the gas-phase dissociative electron attachment e⁻ + TeCl(SH) → TeCl⁻ + SH; B2GP-PLYP-D3(BJ)//ωB97X-D3(BJ) (remark: not checked against measurements); thermodynamic threshold energy at 0 K -0.09 eV